{"compound": "a-GaZnO (Ga:Zn = 1:2)", "system": "O atom (bonded to 2 Ga; to 2 Ga and 1 Zn without the defect; 1.49 Å from the defect) at interstitial H (charge +1; as a hydroxyl; nearest metals Ga at 2.3 Å, Zn at 2.4 Å, Ga at 2.4 Å, Ga at 2.6 Å and Zn at 2.7 Å)", "method": "LAK on r²SCAN geometries", "remark": "such values missed their lab check; a learned potential made the glass", "quadrupole coupling C_Q of ¹⁷O [MHz]": -3.37}